Zr5Fe6Al [No. 71] was studied in DFT-r2SCAN, where its formation enthalpy equals -0.06 eV/atom.
RbTe3O6F [No. 148] was studied in DFT-r2SCAN, where its formation enthalpy equals -1.42 eV/atom.
Within DFT-r2SCAN, Mn2Co3Zn3 [No. 47] is found to have a formation enthalpy of -0.10 eV/atom.
Within r2SCAN+rVV10, C14H12ClNO3S [No. 2] is found to have a formation enthalpy of -0.20 eV/atom.
KCu7CdO2(SeO3)2Cl9 [No. 194] was studied in r2SCAN+U, where its formation enthalpy equals -0.99 eV/atom.
Within r2SCAN+rVV10, TlIn5I6 [No. 12] is found to have a formation enthalpy of -0.50 eV/atom.
Within r2SCAN+U, Ac3CuMn2O9 [P-3m1] is found to have a formation enthalpy of -2.83 eV/atom.
Within DFT-r2SCAN, La3Mg7Ir4 [No. 12] is found to have a formation enthalpy of -0.49 eV/atom.
C11H20N2O [No. 4] was studied in r2SCAN+rVV10, where its formation enthalpy equals -0.20 eV/atom.
Within DFT-r2SCAN, HfTi2Rh3 [No. 123] is found to have a formation enthalpy of -0.82 eV/atom.
Within DFT-r2SCAN, Hf4IrPd [No. 124] is found to have a formation enthalpy of -0.59 eV/atom.
Within r2SCAN+rVV10, Rb3CeHo2S6 [C2/m] is found to have a formation enthalpy of -2.16 eV/atom.
Within DFT-r2SCAN, LiCa2IO6 [R-3] is found to have a formation enthalpy of -2.00 eV/atom.
Within r2SCAN+rVV10, CsLaIn2Br6 [No. 146] is found to have a formation enthalpy of -1.56 eV/atom.
Ga5Bi [Cmmm] was studied in DFT-r2SCAN, where its formation enthalpy equals 0.19 eV/atom.
Within DFT-r2SCAN, Nb12PdAl3 [No. 47] is found to have a formation enthalpy of -0.22 eV/atom.